Computed values

crystal  system  functional  remark  added area-specific resistance vs. the undoped boundary [fΩ m²]  resistance–area product (RA) [fΩ m²]  mean electron reflectance [%]  Landauer conductance per unit area [×10¹⁵ S/m²]
F at the Σ3 (111)[1-10] symmetric tilt grain boundary in bcc Mo  interstitial, 5.82 solute atoms per nm²  LAK + Landauer transport  the same calculation in r2SCAN missed its lab check on pure metals' clean boundaries; may not be converged  0.228  1.03  54.6  0.5277